Formula; Case; Method; Remark; Result
diffusion of subsurface O toward the Ir(111) surface; O_sub → O_ads at 1.7 atoms nm⁻², minimum-energy sites, subsurface site taken within the first 2.15 Å; RPBE + harmonic transition-state theory on rescaled rev-vdW-DF2 geometries and vibrations; -; "log₁₀ rate constant (s⁻¹) at 200 °C 12.8; log₁₀ rate constant (s⁻¹) at 300 °C 12.9; log₁₀ rate constant (s⁻¹) at 400 °C 12.9"
free-standing (211) slab of antipolar orthorhombic (Pbca) ZrO2 with 5 cation layers; reference cell for hkl: 10.1 × 5.3 × 5.1 Å, adsorbate loading per face: 4 H2O per 91 Å²; one-shot HSE06 on r²SCAN+rVV10 orbitals and geometries; "not checked against measurements; sensitive to the arrangement of H; the k-mesh can miss a band edge"; χ (bulk CBM, two-surface average) 1.62 eV
HF on an otherwise clean Cu(111) surface; molecular adsorption, coverage 1.14 nm⁻²; RPA@PBEsol//r²SCAN+rVV10; not checked against measurements; adsorption energy (negative if bound) -0.01 eV
Si(CH3)(OH) adsorbed on Ru(0001); -; rev-vdW-DF2; -; "shortest Si-Ru distance (adsorbate Si, surface Ru) 2.38 Å; shortest O-Ru distance (adsorbate O, surface Ru) 2.25 Å; C-H bond length of the adsorbed species 1.10 Å; C-Si bond length of the adsorbed species 1.88 Å; Si-O bond length of the adsorbed species 1.76 Å; O-H bond length of the adsorbed species 0.98 Å"